Calculated properties

When a recoiling N atom in BN (F$\bar{4}$3m) (E$_{recoil}$ = 32.6 eV, single run, T = 0 K, N = 184 atoms, CN = 4 (B), PKA direction [-0.08 -1 -0.75], 33° off the PKA→B bond vector, impact parameter b = 0.4 Å to N 2.5 Å ahead) is calculated with DFT-r2SCAN (remark: not checked against measurements), the total formation energy of the relaxed residual defects is 14.61 eV.

We ran HSE06 on r2SCAN geometries on a recoiling N atom in GaN (P6$_3$mc) (wurtzite, PKA bonded to 4 Ga, 192-atom supercell at 0 K, recoil direction [0.19 0.81 -1 0.17], 14° from the direction to a bonded neighbor, impact parameter 0.5 Å with the Ga atom 1.9 Å ahead, single trajectory at a PKA energy of 20.6 eV) (remark: not checked against measurements) and found that its total formation energy of the relaxed residual defects is 6.43 eV.

When a recoiling S atom in MoS$_2$ (2H, 3-fold Mo-coordinated PKA, 150 atoms, T = 0 K, r2SCAN+rVV10 lattice constants, PKA direction [0.7 0.3 -1 0.48] at 31° to a bond, impact parameter 0.8 Å on the S atom 4.4 Å ahead, one run, E$_{PKA}$ = 51.4 eV) is calculated with RPBE on r2SCAN geometries (remark: not checked against measurements), the total formation energy of the relaxed residual defects is 6.00 eV.

We ran DFT-r2SCAN on a recoiling O atom in InGaZnO$_4$ (layered, Ga/Zn-ordered structure, axes b < a < c, bonded to 3 In and 1 Zn, 182-atom cell at 0 K, kicked about 3° off [001], 60° from pointing at a bonded neighbour, on a line that passes 1.7 Å from the Zn atom 4.1 Å ahead, one trajectory after a recoil of 14.3 eV) (remark: not checked against measurements) and found that its total formation energy of the relaxed residual defects is 5.98 eV.

We ran r2SCAN molecular dynamics on a recoiling S atom in WS$_2$ (2H stacking, CN = 3 (W), 150-atom cell, 0 K, cell parameters from r2SCAN+rVV10, launched in the [-0.18 -0.82 1 0.12] direction, 50° off the nearest bond, miss distance 0.8 Å from the W atom 3.9 Å in front) (remark: not checked against measurements) and found that its excess energy of the relaxed damaged cell over the undamaged cell following a recoil of 11.9 eV is 6.18 eV.

We ran HSE06 on r2SCAN geometries on a recoiling Si atom in Si$_2$N$_2$O (sinoite structure, c < b < a, PKA with 3 N and 1 O nearest neighbours, 200 atoms at 0 K, launch direction [-1 0.3 -0.33] lying 23° from the nearest bond, closest pass 0.6 Å to the O atom 1.5 Å ahead, a single trajectory at a recoil energy of 32.6 eV) (remark: not checked against measurements) and found that its total formation energy of the relaxed residual defects is 7.41 eV.

We ran PBEsol on r2SCAN geometries on a recoiling Ga atom in GaP (F$\bar{4}$3m) (E$_{recoil}$ = 35.7 eV, single run, T = 0 K, N = 144 atoms, CN = 4 (P), PKA direction [1 1 0.17], 28° off the PKA→P bond vector, impact parameter b = 0.5 Å to Ga 3.8 Å ahead) (remark: not checked against measurements; the atoms were still rearranging at a trajectory's end) and found that its total formation energy of the relaxed residual defects is 6.77 eV.